Task: estimate the HISS result for near-interfacial V_O in an amorphous ZrO2/Al2O3 bilayer, both layers amorphous (z = 4.2 Å into a-Al2O3 (z = 0 at interface 2), bonding neighbors: 3 Al) (remark: one site in one model; shallow levels aren't counted; includes a wider rearrangement of the stack; a lower structure may be missing).
Answer: q(E_F = E_VBM), a-ZrO2 2 e and stable defect charge for the Fermi level at the bottom of the conduction band of amorphous ZrO2 0.00 e

Task: estimate the HISS result for an O vacancy near the interface of amorphous ZrO2 on amorphous SiO2 (0.3 Å into the amorphous ZrO2 from interface 1, at a site bonded to 1 Si + 1 Zr) (remark: one site in one model; shallow levels aren't counted; a lower structure may be missing).
Answer: q(E_F = E_VBM), a-ZrO2 2 e and stable defect charge for the Fermi level at the bottom of the conduction band of amorphous ZrO2 0.00 e